Calculated properties

Within rev-vdW-DF2, a substitutional bismuth impurity at the titanium site in 1T-TiS<sub>2</sub> (P-3m1, trigonal) ((0001)-oriented, in-plane biaxial strain of +1%, 1 of 9 sites doped) is found to have an energy of substitution of 4.70 eV.
Fe substituting for Pt (site 1 of 3) in a sheet of Pt4SSe7 (1 in 8) was studied in SevenNet-0 (machine-learned potential), where its energy of substitution equals 0.16 eV.
A substitutional sulfur impurity at the arsenic site in cubic Si<sub>3</sub>As<sub>4</sub> (P-43m, cubic) (substitution level 1/16) was studied in PW91 (remark: doubtful: it includes the strain energy of another functional's geometry), where its energy of substitution equals 0.18 eV.
A substitutional magnesium impurity at the aluminum site (site 3 of 3) in trigonal ordered Ga<sub>0.5</sub>Al<sub>0.5</sub>As (P3m1, trigonal) (substitution level 1/9) was studied in MACE-MPA-0 (machine-learned potential), where its energy of substitution equals 0.48 eV.
Within GGA-PBE, a substitutional boron impurity at the silicon site in cubic HfSiO<sub>4</sub> (F-43m, cubic) (substitution level 1/4) is found to have an energy of substitution of 4.14 eV.
Within r²SCAN, Fe substituting for Hf in Ba3ZrHf2O9 (P4/mmm) (1 in 4) is found to have an energy of substitution of 7.84 eV.
Within GGA-PBEsol, a substitutional antimony impurity at the nickel site in tetragonal spinel NiCr<sub>2</sub>O<sub>4</sub> (substitution level 1/4) is found to have an energy of substitution of 1.08 eV.
Within PET-OMat-S (machine-learned potential), a substitutional carbon impurity at the germanium site (next to 2 Si and 2 Sn) in orthorhombic ordered Sn<sub>0.125</sub>Si<sub>0.375</sub>Ge<sub>0.5</sub> (Amm2, orthorhombic) (substitution level 1/16) is found to have an energy of substitution of 0.86 eV.